{"compound": "gas-phase dissociative electron attachment e⁻ + Zn(EtCp)2 → Zn(EtCp)⁻ (as loosely held pieces) + EtCp", "method": "ωB97M-V//ωB97X-D3(BJ)", "remark": "not checked against measurements", "thermochemical threshold Eth(0 K) [eV]": 0.73}
{"compound": "the gas-phase dissociative ionization e⁻ + AlMe(OH) → AlMe + OH⁺ + 2 e⁻", "method": "ωB97M-V//ωB97X-D3(BJ)", "remark": "not checked against measurements", "thermochemical threshold Eth(0 K) [eV]": 16.80}